crystal  space group  system  theory  remark  result
Y3AlO6  R-3  neutral Y vacancy, 40-atom cell, from the pure elements  HSE06  doubtful: it includes the strain energy of another functional's geometry  defect formation energy 14.17 eV
PtPdTe3S  P3m1  2D form, 2-layer-thick film  rev-vdW-DF2  -  cleavage energy 0.85 J/m2